amorphous In-Ga-Zn oxide (In:Ga:Zn = 1:4:1), O atom (neighbours Ga at 1.85 Å (which has 4 O), Ga at 2.01 Å (5 O), In at 2.04 Å (6 O)), defect-free, quenched sample 7, 1 eV broadening, energy scale calibrated to ZnO's measured peak
functional: LAK with a full core hole on r2SCAN geometries
remark: not checked against measurements; a learned potential made the glass
cross section at the 1st of 2 maxima in the O K-edge NEXAFS spectrum: 0.92 Mb
X-ray absorption cross-section σ at the 2nd of 2 O K-edge peaks: 0.85 Mb

a-In-Ga-O (cation ratio In:Ga = 1:5), O atom (neighbours Ga at 1.86 Å (which has 4 O), Ga at 1.91 Å (5 O), In at 2.14 Å (6 O); 3.73 Å from the defect) at an O vacancy (charge +2; the missing O was bonded to 1 In and 2 Ga; nearest metals Ga at 2.5 Å, In at 2.7 Å, In at 3.4 Å, Ga at 3.6 Å and Ga at 3.7 Å), convolved with a 1 eV broadening function, energies calibrated on the observed peak of ZnO
functional: r2SCAN with a full core hole
remark: not checked against measurements; a learned potential made the glass; includes a lasting rearrangement of the glass
cross section at the 1st of 3 maxima in the O K-edge NEXAFS spectrum: 0.99 Mb
X-ray absorption cross-section σ at the 2nd of 3 O K-edge peaks: 0.84 Mb
O K-edge XANES peak cross-section (peak 3 of 3): 0.89 Mb

a-In-Ga-O (cation ratio In:Ga = 1:2), O atom (of a hydroxyl; neighbours Ga at 1.86 Å (which has 4 O), Ga at 1.88 Å (5 O); H at 0.994 Å; 0.99 Å from the defect) at interstitial H (charge +1; as a hydroxyl; nearest metals Ga at 2.5 Å, Ga at 2.6 Å, Ga at 2.8 Å, Ga at 2.9 Å and In at 3.1 Å), convolved with a 1 eV broadening function, energies calibrated on the observed peak of ZnO
functional: LAK with a full core hole on r2SCAN geometries
remark: not checked against measurements; a learned potential made the glass; includes a lasting rearrangement of the glass
cross section at the 1st of 3 maxima in the O K-edge NEXAFS spectrum: 1.13 Mb
X-ray absorption cross-section σ at the 2nd of 3 O K-edge peaks: 1.13 Mb
O K-edge XANES peak cross-section (peak 3 of 3): 0.74 Mb

a-In–Ga–Zn–O with cation ratio In:Ga:Zn = 5:1:6, O atom (of a hydroxyl; neighbours Zn at 2.05 Å (which has 4 O), In at 2.18 Å (6 O), In at 2.22 Å (5 O); H at 1.020 Å; 1.02 Å from the defect) at interstitial H (charge +1; as a hydroxyl; nearest metals Zn at 2.2 Å, In at 2.5 Å, Zn at 2.5 Å, In at 2.5 Å and In at 2.6 Å), convolved with a 1 eV broadening function, energies calibrated on the observed peak of ZnO
functional: r2SCAN with a full core hole
remark: not checked against measurements; a learned potential made the glass
cross section at the 1st of 2 maxima in the O K-edge NEXAFS spectrum: 0.58 Mb
X-ray absorption cross-section σ at the 2nd of 2 O K-edge peaks: 1.58 Mb

melt-quenched amorphous InGaZnO$_{4}$ (quench rate 3 K/ps), mean spectrum of 8 random O atoms, quenched structure 5, no defects, broadening of 1 eV, energy axis shifted so the ZnO peak matches experiment
functional: LAK with a full core hole on r2SCAN geometries
remark: not checked against measurements; a learned potential made the glass
O K-edge XAS cross section at the maximum of the sole peak: 0.95 Mb

a-Ga-Zn-O (cation ratio Ga:Zn = 2:1), O atom (neighbours Ga at 1.90 Å (which has 4 O), Ga at 1.94 Å (4 O), Zn at 2.00 Å (4 O); 1.95 Å from the defect) at an O vacancy (charge +2; the missing O was bonded to 2 Ga and 1 Zn; nearest metals Zn at 1.8 Å, Ga at 2.1 Å, Ga at 2.6 Å, Zn at 3.0 Å and Ga at 3.3 Å), convolved with a 1 eV broadening function, energies calibrated on the observed peak of ZnO
functional: r2SCAN with a full core hole
remark: not checked against measurements; a learned potential made the glass
cross section at the 1st of 2 maxima in the O K-edge NEXAFS spectrum: 1.50 Mb
X-ray absorption cross-section σ at the 2nd of 2 O K-edge peaks: 0.42 Mb

a-In-Zn-O (cation ratio In:Zn = 2:1), O atom (neighbours In at 2.17 Å (which has 6 O), In at 2.20 Å (3 O), In at 2.23 Å (6 O), In at 2.34 Å (6 O); 3.5 Å from the defect) at an O vacancy (charge 0; the missing O was bonded to 3 In; nearest metals In at 1.7 Å, In at 1.8 Å, In at 2.8 Å, In at 3.3 Å and In at 3.7 Å), convolved with a 1 eV broadening function, energies calibrated on the observed peak of ZnO
functional: LAK with a full core hole on r2SCAN geometries
remark: not checked against measurements; a learned potential made the glass
cross section at the 1st of 3 maxima in the O K-edge NEXAFS spectrum: 0.77 Mb
X-ray absorption cross-section σ at the 2nd of 3 O K-edge peaks: 0.88 Mb
O K-edge XANES peak cross-section (peak 3 of 3): 0.77 Mb

a-Ga-Zn-O (cation ratio Ga:Zn = 1:1), O atom (neighbours Ga at 1.85 Å (which has 4 O), Ga at 1.94 Å (5 O), Ga at 2.01 Å (5 O)), quenched structure 2, no defects, broadening of 1 eV, energy axis shifted so the ZnO peak matches experiment
functional: r2SCAN with a full core hole
remark: not checked against measurements; a learned potential made the glass
cross section at the 1st of 4 maxima in the O K-edge NEXAFS spectrum: 1.29 Mb
X-ray absorption cross-section σ at the 2nd of 4 O K-edge peaks: 0.78 Mb
O K-edge XANES peak cross-section (peak 3 of 4): 0.66 Mb
σ$_{peak}$ (O K-edge, peak 4 of 4): 0.68 Mb